| formula | space group | system | method | remark | result |
|---|---|---|---|---|---|
| monoclinic AgAlGe<sub>2</sub>O<sub>6</sub> | C2/c | at T = 300 K | r²SCAN | - | median phonon MFP for thermal transport 2.2 nm; κ-weighted median phonon speed 1.9 km/s; τ<sub>median</sub> of heat-conducting phonons 1.2 ps |
| trigonal SrTaAsO<sub>6</sub> | P312 | at T = 300 K | r²SCAN | - | cubic force at classical thermal amplitudes (% of harmonic) 13; percentage contribution of four-phonon processes to the scattering of heat-carrying phonons 6; percentage contribution of tunneling to thermal conductivity 4 |
| monoclinic K<sub>2</sub>Hg<sub>3</sub>Ge<sub>2</sub>S<sub>8</sub> | C2 | positive charge carriers (holes) | HSE06 + SOC | - | thermopower at 900 K for a doping level of 1e+18 cm⁻³ 613 μV/K; thermopower at 900 K for a doping level of 1e+19 cm⁻³ 416 μV/K; thermopower at 900 K for a doping level of 1e+20 cm⁻³ 226 μV/K; thermopower at 900 K for a doping level of 1e+21 cm⁻³ 85 μV/K |
| rhombohedral perovskite BiAlO<sub>3</sub> | - | - | r²SCAN | - | relative change in cell parameter a (%) for a relative volume change of 1% 0.27; percentage change in lattice constant c for a volume change of 1% 0.46 |
| orthorhombic SrIn | Fdd2 | electrons in the conduction band | r2SCAN + SOC | The undoped crystal's own electrons and holes change the coefficient by 10 μV/K or more up to 10²⁰ per cm³ at 300 K, up to 10²⁰ at 600 K and up to 10²¹ at 900 K, and the second set's often at heavier doping and lower temperature too. Those values hang on the overlap, and on giving electrons and holes the same relaxation time. r2SCAN can close a real gap. HSE06 gives these bands no gap | thermopower at 600 K for a doping level of 1e+18 cm⁻³ -65 μV/K; thermopower at 600 K for a doping level of 1e+19 cm⁻³ -66 μV/K; thermopower at 600 K for a doping level of 1e+20 cm⁻³ -76 μV/K; thermopower at 600 K for a doping level of 1e+21 cm⁻³ -76 μV/K |
| cubic Zr<sub>4</sub>C<sub>3</sub>N | Pm-3m | - | r²SCAN | - | V/N 12.8 Å3/atom |
| orthorhombic Cd<sub>4</sub>TeSe<sub>3</sub> | Pmm2 | positive charge carriers (holes) | r2SCAN + SOC | The undoped crystal's own electrons and holes change the coefficient by 10 μV/K or more up to 10¹⁸ per cm³ at 900 K, and the second set's often at heavier doping and lower temperature too. Those values hang on the gap, and on giving electrons and holes the same relaxation time. r2SCAN usually makes a gap too narrow. HSE06 gives these bands a gap of 1.16 eV | maximum S²σ/τ at 300 K 6.3 ×10¹⁰ W/(m K² s); maximum S²σ/τ at 600 K 15 ×10¹⁰ W/(m K² s); maximum S²σ/τ at 900 K 25 ×10¹⁰ W/(m K² s) |
| Y2MoO6 | P42/mnm | - | r²SCAN | without LO-TO splitting | highest phonon wavenumber at q = 0 (without LO–TO splitting) 810 cm-1 |